Simulation summary

Co5Ni (P-62m), (10-10) surface, 3.7 Å film
functional: DFT-r2SCAN
surface energy: 2.63 J/m2

CaAuAl (#189), (10-10)-oriented surface, 6.2 Å film
functional: DFT-r2SCAN
surface energy: 0.92 J/m2

AgIn (#11), (100)-oriented surface, 9.7 Å film
functional: DFT-r2SCAN
remark: doubtful: it includes the strain energy of another functional's geometry
surface energy: 0.52 J/m2

AcLaS4 (#8), (010)-oriented surface, 7.7 Å film
functional: DFT-HSE06
surface energy: 0.60 J/m2

La5YIn6 (Immm), (010) surface, 7.7 Å film
functional: DFT-PBEsol
surface energy: 1.10 J/m2

ordered Hf0.5Zr0.5TaSi (#107), (100)-oriented surface, 7.6 Å film
functional: r2SCAN+SOC
remark: doubtful: it includes the strain energy of another functional's geometry
surface energy: 2.60 J/m2

scheelite-type CaMoO4, (101)-oriented surface, 4.7 Å film
functional: DFT-HSE06
surface energy: 0.37 J/m2

Hf5C4N (#87), (001)-oriented surface, 9.2 Å film
functional: DFT-r2SCAN
surface energy: 1.84 J/m2